First-principles data

Formula; System; Method; Remark; Doping energy per Be atom, wurtzite BeO source and m-ZrO2 sink [eV per Be]; Absolute change in vacuum-level offset upon doping [eV]
freestanding ZrO2 membrane with (101) faces and 6 cation layers, derived from the tetragonal P42/nmc polymorph; indexed using lattice parameters 3.6, 3.6 and 5.2 Å, nothing adsorbed, 1 Be-for-Zr substitution(s) with 1 O vacancy per 45 Å² cell, dopants at the film center; r2SCAN on r2SCAN+rVV10 geometries; "not checked against measurements; the doped film is only metastable"; 2.511; 0.29